Calculated properties

Q: What does PBEsol+DMFT give for LuNi4Ge (space group No. 216)?
A: The largest lasting moment of a d shell in the paramagnet is 0.107 μB, the largest instantaneous moment of a d shell is 1.018 μB and the mass enhancement of the quasiparticles is 1.454.

Task: estimate the PBEsol+DMFT result for Co4Si (space group No. 87) (-1.5% uniaxial strain along [001]).
Answer: largest lasting moment of a d shell in the paramagnet 0.461 μB, largest instantaneous moment of a d shell 1.499 μB and mass enhancement of the quasiparticles 1.800

Task: estimate the PBEsol+DMFT result for RhGaS (space group No. 31) (+1% uniaxial strain along [010]).
Answer: largest lasting moment of a d shell in the paramagnet 0.000 μB and largest instantaneous moment of a d shell 1.216 μB

Task: estimate the PBEsol+DMFT result for FeCd3Se4 (space group No. 111).
Answer: largest lasting moment of a d shell in the paramagnet 3.799 μB and largest instantaneous moment of a d shell 3.832 μB